{"compound": "clean Ru(0001)", "system": "reaction RuO4 → RuO3* + O* at a full inhibitor layer of ethanethiol (bound by EtSH → C2H5S* + ½ H2; 6.3 per nm²), 1.57 nm² cell", "method": "r2SCAN+rVV10", "remark": "the inhibitors move aside, over an unknown barrier", "shorter reacting Ru-O distance at the transition state [Å]": 2.02, "longer of the two reacting Ru-O distances at the TS [Å]": 2.54}
{"compound": "reaction MeCpH* → (MeCp)* + H* on Pt(111)", "system": "MeCpH: 1-methylcyclopentadiene", "method": "rev-vdW-DF2", "remark": "this method missed its lab check", "reaction barrier measured from the adsorbed reactant [eV]": 0.70, "transition-state energy relative to the gas-phase reactant [eV]": -1.72}
{"compound": "gaseous GaCl3(PMe3)⁺", "system": "doublet, cation of: trichloro(trimethylphosphine)gallium", "method": "ωB97X-D3(BJ)", "zero-point vibrational energy (ZPVE) [eV]": 3.215}
{"compound": "HF adsorbed on bare tetragonal W2N(001), of the β-Mo2N type", "system": "coverage 0.68 per nm², reacted: split into F (on W) and H (on W), 1 F-H bond opened", "method": "RPBE", "remark": "the same calculation in r2SCAN+rVV10 missed its lab check; the surface is metastable, as it has a lower form; other products may be lower", "reactive adsorption energy E_ads vs. gas-phase adsorbate (more negative = stronger binding) [eV]": -2.13}
{"compound": "bare cubic TaN(100)", "system": "recoil ejection of N from the surface, kick along the outward normal to the N atom, which has 5 N-Ta bonds to the surface and is outermost, 0.77 nm² cell at 0 K", "method": "r2SCAN molecular dynamics", "remark": "not checked against measurements; r2SCAN probably overstates the slab's magnetism", "energy threshold for recoil-induced ejection (E_thr) [eV]": 7.78, "recoil threshold in units of the frozen-atom removal energy": 1.05}
{"compound": "amorphous ternary oxide containing indium and gallium in a mole ratio of 1 to 2", "system": "Ga atom (bonded to 4 O; 3.00 Å from the defect) at interstitial H (charge -1; as a hydroxyl; nearest metals In at 2.6 Å, In at 2.8 Å, Ga at 2.9 Å, Ga at 3.0 Å and Ga at 3.4 Å)", "method": "r2SCAN meta-GGA", "remark": "not checked against measurements; a learned potential made the glass; metals trap two of the electrons, and in HSE06 such forms are almost never as stable as charge +1; without the cell's charged background, about 0.2 eV higher per unit of positive charge; with the core hole its sign may differ", "initial-state contribution to the Ga 1s binding energy shift from the average over Ga atoms in the defect-free film [eV]": -0.40, "initial-state gallium 1s core-electron binding energy minus that of the same atom without the defect [eV]": -0.40}
{"compound": "Rh", "space_group": "Fm-3m", "system": "in shear on (110) along [001], other stresses relaxed", "method": "r2SCAN meta-GGA", "remark": "run without spin, though a magnetic state lies lower at the highest stress", "effective elastic constant of the slowest sound wave at shear strain γ = 7% [GPa]": 100.2, "effective elastic constant of the slowest sound wave at shear strain γ = 10.5% [GPa]": 72.8}
{"compound": "one Pb atom on a free-standing trigonal-prismatic (1H) WS2 monolayer with two adjacent S top-bottom pairs missing", "method": "HSE06+rVV10 on r2SCAN+rVV10 geometries", "remark": "the same calculation in r2SCAN+rVV10 missed its lab check", "binding energy at the global-minimum site with respect to the free atom, positive if bound [eV]": 3.63, "saddle-point energy for passing through, measured from the free-atom limit [eV]": 0.27, "energy of the most strongly bound site measured from the adatom state on the pristine sheet [eV]": -2.68, "ΔETS for passing through the sheet (ref. adatom on pristine sheet) [eV]": 1.22}
{"compound": "a free-standing (210) film of 6 cation layers cut from brookite (Pbca) TiO2", "system": "indexed on a 9.2 × 5.4 × 5.1 Å cell, bare", "method": "one-shot HSE06 on r2SCAN+rVV10 orbitals and geometries", "remark": "not checked against measurements", "surface energy σ (mean of both faces) [J m-2]": 0.79}
{"compound": "amorphous InGaZnO4 of low density (5.53 g/cm³)", "system": "O atom (bonded to 1 Ga and 2 Zn; 2.66 Å from the defect) at interstitial H (charge -1; as H on metal; nearest metals Zn at 1.6 Å, Zn at 1.7 Å, In at 3.2 Å, In at 3.4 Å and Zn at 3.4 Å)", "method": "r2SCAN meta-GGA", "remark": "such values missed their lab check; a learned potential made the glass; usually not the lowest form at this charge", "¹⁷O C_Q [MHz]": 6.19, "quadrupolar asymmetry parameter ηQ": 0.31}
{"compound": "solid Ga2(dmap)2(Me)4", "system": "molecular crystal, space group P21/c, 4 formula units per primitive cell, hypothetical packing copied from the In analogue, an ordered model of a disordered crystal", "method": "rev-vdW-DF2", "density [g/cm³]": 1.382, "lattice parameter (unique axis) [Å]": 7.791}
{"compound": "a rearranged form of bare monoclinic HfO2(001), after replacing 0.9 O per nm² by 2 Br each", "system": "1.05 nm² cell", "method": "r2SCAN+rVV10", "initial mean Bader charge of surface Hf later bonded to 1 added Br [e]": 2.66, "mean Bader charge of surface Hf bonded to 1 added Br, after modification [e]": 2.62, "⟨d(Hf–O)⟩ of the intact back bonds before modification for surface Hf bonded to 1 of the added Br atoms [Å]": 2.088, "avg. Hf-O back bond length, modified surface, intact bonds, surface Hf with 1 added Br [Å]": 2.074}
{"compound": "Si0.5Ge0.5(100)-(2×1):H (one H per dimer atom)", "system": "etch step (*Ge)Si(OH)3 + H2O(g) → *GeH + Si(OH)4(g) (H2O breaking the last Si-Ge back bond; once the site has reacted with 2 H2O), at the Si that starts bonded to O at 1.63, O at 1.64, O at 1.64 and Ge at 2.39 Å, whose 2.39 Å bond breaks, 1.22 nm² cell", "method": "r2SCAN+rVV10", "remark": "one random arrangement of the alloy; so low a frequency is only rough", "lower bound on the imaginary frequency of the transition state [cm-1]": 49}
{"compound": "CdI2-type palladium ditelluride", "system": "r2SCAN structure", "method": "LAK + Boltzmann transport with a constant relaxation time", "remark": "the same calculation in r2SCAN missed its lab check on Hall coefficients for a constant mean free path; without dispersion, so weakly bound layers or chains may lie too far apart", "ordinary Hall coefficient for B ∥ a and ωcτ ≪ 1 at 295 K (RH < 0 for electrons) [×10⁻¹⁰ m³/C]": -2.92, "ordinary weak-field Hall coefficient at 295 K with the field along the c axis (negative for electron-like carriers) [×10⁻¹⁰ m³/C]": -3.06, "295 K ordinary Hall coeff. (low field, avg. over directions, − for electrons, + for holes) [×10⁻¹⁰ m³/C]": -2.96}
{"compound": "Si4O5N2 on (001) silicon", "system": "Si atom (bonded to 1 O at 1.67 Å, 1 H at 1.73 Å, 1 N at 1.75 Å and 2 Si at 2.36 to 2.41 Å; bonded to the added H; 0.8 Å into the Si from the interface) at interstitial H (charge -1; 1.9 Å into the Si from the interface) in a stack", "method": "r2SCAN ΔSCF on HSE06 geometries", "remark": "atoms' shifts narrowly missed their lab check; one small model of the interface; the frozen core made Si's shifts 12% too large in test molecules", "EB(Si 2p, with defect) − EB(Si 2p, same atom without defect) [eV]": -0.93}
{"compound": "F-43m phase of SiGe with C-for-Ge substitution at 6.25% of the Ge positions (doping level 1.5×10²¹ cm⁻³)", "system": "ordered alloy, periodic array of neutral dopants, at the undoped r2SCAN lattice, no spin-orbit coupling", "method": "HSE06 on r2SCAN geometries", "remark": "not checked against measurements; other states lie between the host-like edges", "calculated eigenvalue gap between occupied and empty bands of the doped system on the k-mesh used [eV]": 0.958}